r2SCAN meta-GGA gives Ti4NbN4 [I4/m] a lightness in the CIE L*a*b* color space of 85, a CIELAB a* (+ red, − green) of -3, a CIELAB b* (+ yellow, − blue) of 6 and a CIELAB chroma of 7.